Within hybrid DFT (HSE06), interstitial nitrogen (Nᵢ) in α-quartz SiO₂ (space group P3₂21) (overall spin moment 0 μB when the defect charge is -1, 1 μB when it is -2, metastable arrangement when it is -1) (remark: a lower electronic state was found; one charge is never the lowest (negative U); one vibration describes it poorly; from an extrapolated curve; such barriers missed their lab check, and real ones can be far lower) is found to have a Marcus-theory energy barrier to electron capture, initial charge -1 of 0.41 eV, a classical hole-capture energy barrier from the crossing of the configuration-coordinate curves, initial charge -2 of 2.45 eV and an Eb (Marcus), hole capture, q = -2 of 0.29 eV. splitting of CHNC* into co-products CH* and CN* on the (0001) face of ruthenium was studied in harmonic transition-state theory on r2SCAN+rVV10//rev-vdW-DF2 (remark: the same calculation in rev-vdW-DF2 missed its lab check on barriers), where its log10 k_fwd (s⁻¹) at 200 °C equals 8.4, its log10 k_fwd (s⁻¹) at 300 °C equals 9.3, its log10 k_fwd (s⁻¹) at 400 °C equals 9.9 and its common logarithm of the rate constant of the back reaction in s⁻¹ per site, at 300 °C and unit coverages equals -1.1. Within harmonic transition-state theory on optB88-vdW//rev-vdW-DF2, the reaction Rh(cod)(Cp)* + O* → Rh(cyclo[CH2CH2CHCHCH2CHCHCH])(Cp)* + OH* on Rh(111) (cod: 1,5-cyclooctadiene) (remark: the same calculation in rev-vdW-DF2 missed its lab check on barriers; DFT didn't follow the whole path) is found to have a common logarithm of the rate constant of the forward reaction in s⁻¹ per site, at 200 °C and unit coverages of 0.2, a common logarithm of the rate constant of the forward reaction in s⁻¹ per site, at 300 °C and unit coverages of 2.4 and a common logarithm of the rate constant of the forward reaction in s⁻¹ per site, at 400 °C and unit coverages of 4.0. The removal of one surface atom as ZnBr2(g) on structurally rearranged OH-functionalized amorphous InGaZnO₄ surface following OH-to-Br ligand exchange at 3.4 nm⁻² (surface unit cell of 1.16 nm²) was studied in HSE06//r2SCAN+rVV10 (remark: not checked against measurements; a rebuilt layer, which a real surface needn't reach; an upper bound; one patch of a glass that a learned potential made), where its lowest-energy removal cost among the sites examined, any ligands taken off the surface equals 3.22 eV. Within CCSD(T)//PBE0-D3(BJ), the gas-phase reaction Ge(OMe)4 + H2S → Ge(OMe)3(SH) + MeOH (remark: not checked against measurements; the barrier from the reactants' complex may be much higher) is found to have a one-step barrier height in enthalpy at 298 K with respect to the free reactants of 78.4 kJ mol⁻¹. Within r2SCAN-D4//ωB97X-D3(BJ), the gas-phase dissociation AlMe(OH2) → AlMe + H2O (remark: not checked against measurements) is found to have a bond cleavage energy at 0 K of 0.34 eV. Within ωB97M-V/C-PCM//B3LYP-D4, the aqueous cleavage of the Ti-O bond of Ti(OH)3-OTi(OH)3 (a cluster model of TiO2) by HF with H3O⁺ (3 further explicit waters, etchant at 1 mol/L, its parts already together, a path on which the metal first binds the new group) (remark: this method missed its lab check; includes the metal's uptake of water; the metal may hold too few waters; forms with a further bridge, which can be much lower, were left out) is found to have a ΔG of the reactant complex vs. separated reactants (25 °C) of -24.7 kJ mol⁻¹, a G(TS1) − G(separated reactants) for Ti–F bond formation with H transfer at 25 °C of -34.6 kJ mol⁻¹, a G(first intermediate) − G(separated reactants) at 25 °C (intermediate with the bond intact and a new non-water group on the metal) of -77.5 kJ mol⁻¹, a relative Gibbs energy of TS2 (hydrogen transfer, 25 °C, separated reactants as zero) of -30.4 kJ mol⁻¹, a ΔG of the second intermediate vs. separated reactants (bond intact, new ligand other than H2O on the metal, 25 °C) of -41.2 kJ mol⁻¹ and a G(TS3, Ti-O breaking) − ΣG(isolated reactants) at 25 °C of -20.6 kJ mol⁻¹. (Y,Ce):ZrO₂, tetragonal P42/nmc, 12.5% Y plus 6.25% Ce cation-site substitution with compensating vacancies on 3.12% of O sites (zero stress, one Zr₂₆Y₄Ce₂O₆₂ special quasirandom structure (SQS)) was studied in hybrid DFT (HSE06) (remark: not checked against measurements; the tetragonal cell is distorted, and is tetragonal only on average), where its minimum pseudocubic lattice parameter equals 5.147 angstrom, its intermediate axis length of the pseudocubic unit cell equals 5.153 angstrom and its longest pseudocubic axis equals 5.202 angstrom.